Task: estimate the r2SCAN result for LiCuCr2O6 (R3, No. 146).
Answer: density 4.84 g/cm³, energy above competing phases 92 meV/atom, cohesive energy 4.74 eV/atom and states at Fermi level 0.39 per eV per atom

Q: What does r2SCAN give for FeCo2B (Pnma, No. 62)?
A: The density is 8.05 g/cm³, the energy above competing phases is 74 meV/atom, the cohesive energy is 5.26 eV/atom and the states at Fermi level is 0.59 per eV per atom.

Q: What does r2SCAN give for AlBO3 (C2/m, No. 12)?
A: The density is 3.79 g/cm³, the energy above competing phases is 82 meV/atom and the cohesive energy is 6.54 eV/atom.

Q: What does r2SCAN give for B2S3 (Cc, No. 9)?
A: The density is 2.77 g/cm³ and the cohesive energy is 4.64 eV/atom.
Experimentally, B2S3 (amorphous) has a density of 1.55 g/cm³ (298 K). Experimentally, B2S3 (phase not stated) has a cohesive energy of 4.4 eV per atom (heats of formation).